First-principles data

Crystal  System  Functional  Remark  Oxygen-17 quadrupolar coupling C_Q [MHz]  Quadrupolar asymmetry
amorphous In-Ga-Zn-O (In:Ga:Zn = 3:2:1)  O atom (bonded to 1 In and 2 Ga at 1.91 to 2.26 Å), quenched sample no. 8, free of defects  DFT-r2SCAN  such values missed their lab check; a learned potential made the glass  5.61  0.37
amorphous In-Ga-Zn oxide (In:Ga:Zn = 5:1:6)  O atom (bonded to 1 In, 1 Ga and 2 Zn; 2.79 Å from the defect) at an O vacancy with one H 2.6 Å away (charge -1; as H on metal; the missing O was bonded to 2 In and 2 Zn; the metals nearest to the vacant site are In at 1.6 Å, In at 1.9 Å, Zn at 2.6 Å, Zn at 2.7 Å and Zn at 2.9 Å)  DFT-r2SCAN  such values missed their lab check; a learned potential made the glass; it may ionize in a larger cell; metals trap two of the electrons, and in HSE06 such forms are almost never as stable as charge +1  -1.90  0.56